First-principles data

Q: What does r2SCAN+rVV10 give for monoclinic CoMn2S3 [Cc, no. 9]?
A: The density ρ is 3.69 g cm⁻³, the formation energy with respect to competing phases is 19 meV/atom and the cohesive energy is 4.41 eV atom⁻¹.

Q: What does r²SCAN give for orthorhombic CrNiSi [Cmcm, no. 63]?
A: The density ρ is 6.44 g cm⁻³, the cohesive energy is 4.69 eV atom⁻¹ and the total DOS at the Fermi energy is 0.178 per eV per atom.

Task: estimate the r²SCAN result for orthorhombic Ca2PtHgAs2 [Pmmn, no. 59].
Answer: formation energy from the elements -0.95 eV atom⁻¹

Q: What does r²SCAN give for Ga2V5S8 [P1]?
A: The elastic shear modulus is 44 GPa and the modulus of elasticity in tension is 108 GPa.

Q: What does diffusion Monte Carlo on cohesion (with LDA's fixed nodes, against r2SCAN) give for orthorhombic SrMgF4 (strontium magnesium tetrafluoride) [Cmc21, no. 36]?
A: The DMC correction to the cohesive energy is -0.03 eV atom⁻¹.

Q: What does r²SCAN give for the (001) facet of orthorhombic Nb10V14InSn7H2 [Cmmm, no. 65]?
A: The surface energy γ is 1.90 J/m2.

Q: What does r²SCAN give for monoclinic Ag4CdFe2SnO8 [C2/m, no. 12]?
A: The V/N is 13.6 Å³/atom.

Task: estimate the r2SCAN+rVV10 result for the (10-10) facet of hexagonal TiVTe2 [P63/mmc, no. 194].
Answer: surface energy γ 0.97 J/m2

Task: estimate the PBEsol+DMFT at 600 K with a fixed double counting, paramagnetic result for Fe2CoGa5 [P4/mmm] (double counting: fixed, bands: pbesol, kelvin: 600).
Answer: band gap of the paramagnetic state from DMFT 0.0 eV, DFT+DMFT mass enhancement factor 2.42, Sommerfeld parameter γ per f.u. in dynamical mean-field theory (DMFT) 51.7 mJ/(mol K²), largest long-lived local moment along one axis in paramagnetic DMFT 1.14 μ_B and largest DMFT instantaneous on-site magnetic moment (z component) 2.02 μ_B

Q: What does r²SCAN give for monoclinic Sr3Nb2As4 [C2/c, no. 15]?
A: The formation energy from the elements is -0.95 eV atom⁻¹.

Task: estimate the r2SCAN+U result for trigonal Cu3FeGaRh3O9 [P3m1, no. 156].
Answer: elastic shear modulus 52 GPa

Task: estimate the r2SCAN+U result for triclinic Yb2CuGe4O12 [P-1, no. 2] (remark: not an altermagnet).
Answer: spin polarisation of the current along its most favourable direction 0.00 %, maximum altermagnetic spin splitting 0.00 eV and average altermagnetic spin splitting 0.000 eV

Q: What does r²SCAN give for cubic Cs8TeSe3 [Pm-3m, no. 221]?
A: The formation energy from the elements is -1.27 eV atom⁻¹.

Q: What does r²SCAN give for Ba2GaSe3 [P-1]?
A: The formation energy from the elements is -1.79 eV atom⁻¹.

Q: What does r²SCAN give for MnAlSi2 [P21/m]?
A: The formation energy from the elements is -0.18 eV atom⁻¹.

Q: What does r²SCAN give for monoclinic ScGa3O6 [P2/m, no. 10]?
A: The formation energy from the elements is -2.52 eV atom⁻¹.